Calculated properties

formula & case & theory & remark & result \\
\hline
Si• with Ge, O and Si back bonds near the interface of HfO$_{2}$/SiO$_{2}$ on Si$_{0.5}$Ge$_{0.5}$(001) coherently strained to Si & 0.7 Å into the Si0.5Ge0.5 from interface 1, the upper (001) face of Si0.5Ge0.5 against SiO2, total charge +1, reaction: Si-H + H in a bond of the channel → bare Si + H2 & DFT (r2SCAN) & one path at one site in one model; only H's modes are counted; the same calculation in HSE06 missed its lab check & vibrational zero-point term in the forward activation barrier for ¹H -0.093 eV; ZPE correction to E$_{a}$,fwd with D in place of H -0.066 eV; ZPVE correction to the reverse reaction barrier with H -0.005 eV; zero-point contribution to the barrier of the back reaction with deuterium -0.004 eV; zero-point energy correction to the reaction energy, with hydrogen -0.088 eV; zero-point energy contribution to ΔE of reaction, with deuterium -0.062 eV \\
near-interface Ge dangling bond with two O and one Ge back-bonds at GeO$_{2}$ on Ge(001) (model 2) & 1.1 Å into the amorphous GeO2 from interface 1, total charge 0, reaction: Ge-H + H2O → Ge-OH + H2 & DFT (r2SCAN) & one path at one site in one model; an end point may not be fully relaxed; only H's modes are counted; not checked against measurements & vibrational zero-point term in the forward activation barrier for ¹H -0.176 eV; ZPE correction to E$_{a}$,fwd with D in place of H -0.125 eV; ZPVE correction to the reverse reaction barrier with H -0.077 eV; zero-point contribution to the barrier of the back reaction with deuterium -0.054 eV; zero-point energy correction to the reaction energy, with hydrogen -0.099 eV; zero-point energy contribution to ΔE of reaction, with deuterium -0.070 eV \\
O vacancy near the a-Al$_{2}$O$_{3}$/monolayer-MoS$_{2}$ interface & 3.7 Å into the amorphous Al2O3 from interface 1, total charge 0, reaction: the O vacancy + H2 → 2 H on its cations & r²SCAN+rVV10 & one path at one site in one model; an end point may not be fully relaxed; may include a change elsewhere in the stack; only H's modes are counted, with one too many at the saddle; not checked against measurements & vibrational zero-point term in the forward activation barrier for ¹H -0.118 eV; ZPE correction to E$_{a}$,fwd with D in place of H -0.084 eV; ZPVE correction to the reverse reaction barrier with H -0.192 eV; zero-point contribution to the barrier of the back reaction with deuterium -0.136 eV; zero-point energy correction to the reaction energy, with hydrogen 0.074 eV; zero-point energy contribution to ΔE of reaction, with deuterium 0.052 eV \\
three-coordinated Si defect (2 × Si, 1 × O neighbors) near the interface of Si(001) with HfSiO$_{4}$ & 0.7 Å into the Si from interface 1, the upper (001) face of Si against HfSiO4, total charge 0, reaction: Si-H → H in one of that atom's back bonds & DFT (r2SCAN) & one path at one site in one model; the end is hardly a minimum; only H's modes are counted, with one too many at the saddle; the same calculation in HSE06 missed its lab check & vibrational zero-point term in the forward activation barrier for ¹H -0.030 eV; ZPE correction to E$_{a}$,fwd with D in place of H -0.021 eV; ZPVE correction to the reverse reaction barrier with H -0.008 eV; zero-point contribution to the barrier of the back reaction with deuterium -0.005 eV; zero-point energy correction to the reaction energy, with hydrogen -0.023 eV; zero-point energy contribution to ΔE of reaction, with deuterium -0.016 eV \\
regular Al-O bond near the interface of Al$_{2}$O$_{3}$ on Ge(001) & 0.9 Å into the amorphous Al2O3 from interface 1, the upper (001) face of Ge against Al2O3, total charge 0, reaction: Al-O + H2O → Al-OH + H-O & DFT (r2SCAN) & one path at one site in one model; an end point may not be fully relaxed; the end is hardly a minimum; more than one step, with one saddle converged; the path dips below its start; only H's modes are counted, with one too many at the saddle; not checked against measurements & vibrational zero-point term in the forward activation barrier for ¹H -0.028 eV; ZPE correction to E$_{a}$,fwd with D in place of H -0.020 eV; ZPVE correction to the reverse reaction barrier with H -0.008 eV; zero-point contribution to the barrier of the back reaction with deuterium -0.006 eV; zero-point energy correction to the reaction energy, with hydrogen -0.020 eV; zero-point energy contribution to ΔE of reaction, with deuterium -0.014 eV \\
H$_{2}$* dissociation to 2 H* on Mo(321) pre-covered with 10.8 O atoms/nm² & 1.11 nm² cell & rev-vdW-DF2 & - & ZPVE correction to the forward barrier height -0.08 eV \\
missing O atom near the interface of an Al$_{2}$O$_{3}$ film on GaN(0001) & 2.7 Å into the amorphous Al2O3 from interface 1, the Ga face, (0001), of GaN against Al2O3, total charge +2, reaction: H in the O vacancy + H on a nearby anion → the vacancy + H2 & DFT (r2SCAN) & one path at one site in one model; only H's modes are counted, with one too many at the saddle; not checked against measurements & vibrational zero-point term in the forward activation barrier for ¹H -0.106 eV; ZPE correction to E$_{a}$,fwd with D in place of H -0.075 eV; ZPVE correction to the reverse reaction barrier with H -0.060 eV; zero-point contribution to the barrier of the back reaction with deuterium -0.042 eV; zero-point energy correction to the reaction energy, with hydrogen -0.046 eV; zero-point energy contribution to ΔE of reaction, with deuterium -0.032 eV \\
silicon dangling bond back-bonded to three silicon atoms near the interface of Al$_{2}$O$_{3}$ with Si(001) & 0.5 Å into the Si from interface 2, the lower (001) face of Si against Al2O3, total charge 0, reaction: Si-H → bare Si + H on a nearby anion & DFT (r2SCAN) & one path at one site in one model; only H's modes are counted; the same calculation in HSE06 missed its lab check & vibrational zero-point term in the forward activation barrier for ¹H -0.079 eV; ZPE correction to E$_{a}$,fwd with D in place of H -0.056 eV; ZPVE correction to the reverse reaction barrier with H -0.172 eV; zero-point contribution to the barrier of the back reaction with deuterium -0.122 eV; zero-point energy correction to the reaction energy, with hydrogen 0.094 eV; zero-point energy contribution to ΔE of reaction, with deuterium 0.066 eV \\